| Compound | Symmetry | System | Functional | Density of states within about 0.2 eV of the Fermi energy [states/eV per atom] |
|---|---|---|---|---|
| Sr2Au3AlGe4 | P-4m2, No. 115 | uniaxial [001] strain of -0.8% | MS-B86bl | 0.290 |